{"formula": "CeZrNi4", "sg": "F-43m", "case": "-3% biaxial strain in the (001) plane, other dimensions held", "xc": "PET-OMat-S (machine-learned potential)", "total energy per atom referenced to zero strain [meV/atom]": 25.81, "average of the two in-plane principal stresses (tension taken as positive) [GPa]": -10.06}
{"formula": "SnPt2Se6", "sg": "P-3m1, #164", "case": "-2.4% [1-100] uniaxial strain", "xc": "PBE+D3(BJ)", "total energy per atom referenced to zero strain [meV/atom]": 3.846, "uniaxial stress σ (positive in tension) [GPa]": -2.371}
{"formula": "Hf3Nb3C5", "sg": "Cm, #8", "case": "-2% (100) biaxial strain", "xc": "MACE-MPA-0 (machine-learned potential)", "total energy per atom referenced to zero strain [meV/atom]": 15.82, "average of the two in-plane principal stresses (tension taken as positive) [GPa]": -10.13}
{"formula": "ordered Sc0.5In0.5N", "sg": "P4/mmm, #123", "case": "-1% [110] uniaxial strain", "xc": "PBEsol", "total energy per atom referenced to zero strain [meV/atom]": 1.067, "uniaxial stress σ (positive in tension) [GPa]": -2.846}
{"formula": "Sr4RhTaO8", "sg": "C2/m, #12", "case": "[100]–[010] shear strain: +6.75%", "xc": "PBEsol", "total energy per atom referenced to zero strain [meV/atom]": 11.85, "τ [GPa]": 4.030}
{"formula": "ordered Ge2.5Si0.5N4", "sg": "I-4, #82", "case": "-1.2% (001) biaxial strain", "xc": "PBEsol", "total energy per atom referenced to zero strain [meV/atom]": 2.509, "average of the two in-plane principal stresses (tension taken as positive) [GPa]": -3.059}
{"formula": "Mo3InSe3", "sg": "P63/m", "case": "-3% uniaxial strain along [11-20]", "xc": "PET-OMat-S (machine-learned potential)", "total energy per atom referenced to zero strain [meV/atom]": 1.632, "uniaxial stress σ (positive in tension) [GPa]": -0.902}
{"formula": "GaAl2BAs4", "sg": "Cm", "case": "+1.6% uniaxial strain along [100]", "xc": "GFN1-xTB (tight binding)", "total energy per atom referenced to zero strain [meV/atom]": 1.495, "uniaxial stress σ (positive in tension) [GPa]": 1.509}